When tetragonal GaTa₂ (I4/mcm) is calculated with r2SCAN, the density is 14.26 g/cc, the formation energy ΔEcp relative to the most competing phases is -3 meV atom⁻¹, the energy of cohesion is 6.56 eV atom⁻¹ and the density of states at the Fermi energy is 0.46 per eV per atom.
We ran r2SCAN on PaNi3 (P63/mmc) and found that its density is 11.92 g/cc, its formation energy ΔEcp relative to the most competing phases is 25 meV atom⁻¹, its energy of cohesion is 5.45 eV atom⁻¹ and its density of states at the Fermi energy is 0.39 per eV per atom.
When NaMnCl3 (R-3) is calculated with r2SCAN+U, the density is 2.61 g/cc and the formation energy ΔEcp relative to the most competing phases is 5 meV atom⁻¹. Experiment gives it a density of 2.62 g/cm³ (ilmenite type, 293 K, immersion in toluene).
When monoclinic Ir₅La₇ (C2/m) is calculated with r2SCAN, the density is 9.57 g/cc, the formation energy ΔEcp relative to the most competing phases is 9 meV atom⁻¹, the energy of cohesion is 6.01 eV atom⁻¹ and the density of states at the Fermi energy is 0.60 per eV per atom.